formula  symmetry  theory  mean atomic volume [A^3/atom]
ordered AlP0.5As0.5  Cm  GFN1-xTB (tight binding)  21.5
CuPt-ordered InAs0.5Sb0.5  -  GGA-PBE  33.0